1. orthorhombic HfO2 [Pca2_1], pair made of H in an interstitial position and Ti substituting for Hf, charge 0, spin 1/2, about C1 symmetry, nucleus: Hf with 7 O at 2.04 to 2.23 Å, 3.32 Å from the atom with the most spin: PBEsol on HSE06 geometries (remark: the electron may be partly the host's own) local spin population from Voronoi analysis 0.007 electrons